DFT results

At the HSE level, Ca3Si4 in P63/m shows a computed band gap of 0.7 eV. In experiments on Ca3Si4 (P63/m), the band gap is 0.63 eV (indirect; film composition close to Ca3Si4). At the HSE level, Tl3TbEr2Se6 in C2/m (remark: 4f levels left out) shows a computed band gap of 1.7 eV. According to r²SCAN+rVV10, CsLiSrCl4 in P21/m has a computed band gap of 5.8 eV. At the HSE level, Bi2SnIn2 in C2/m shows a computed band gap of 0.0 eV.